Calculated properties

At the rev-vdW-DF2 level, cyclo[C(CHCH2)CHCHCHCHCH] adsorbed on Ru(0001) precovered with 2.0 CN per nm² (1.02 nm² cell) shows a closest C(ads)–Ru(surf) contact of 2.14 Å and a maximum C-C bond length within the adsorbate of 1.46 Å.